DFT results

| formula | space group | case | functional | result |
|---|---|---|---|---|
| GaAl3O6 | Pm | - | DFT-PBEsol | cell volume per atom 13.9 Å³/atom |
| ZnMg₄O₅ | No. 166 | uniaxial strain ε = -1% along [0001] | rigid-ion Morse (force field) | elastic strain energy 0.774 meV/atom; σ (uniaxial, tension positive) -2.644 GPa |